Calculated properties

formula; case; method; result
aqueous [SnCl3(OH)2(H2O)]⁻; octahedral, singlet; ωB97M-V/SMD//B3LYP-D4 with no outer waters; "lowest Sn–Cl Wiberg bond index 0.60; maximum Sn–Cl Wiberg bond index 0.62; WBI(Sn–OH) 0.58; Sn–O(H2O) WBI 0.23"
[SnCl₄(OH)₂]2− in water; octahedral, singlet; ωB97M-V/SMD//B3LYP-D4 with no outer waters; "lowest Sn–Cl Wiberg bond index 0.52; maximum Sn–Cl Wiberg bond index 0.56; WBI(Sn–OH) 0.56"